First-principles data

Ca2PdIn [P4/mmm]
functional: r2SCAN
atomic volume: 24.8 Å³/atom

ordered Cd0.2Hg0.8S0.2Se0.8 [I-4m2]
functional: r2SCAN+SOC
theoretical band gap: 0.00 eV

ordered Mg0.25Hg0.75Se0.25Te0.75 [R3m], (11-20) face, 6.8 Å film
functional: WC
theoretical band gap: 1.27 eV

MgInBi [Pnma], (010) face, 10.0 Å film
functional: PBEsol
mean distance to the closest neighbouring atom: 3.016 Å
film thickness measured between the outermost atomic centers: 7.768 Å
minimum interatomic distance: 2.947 Å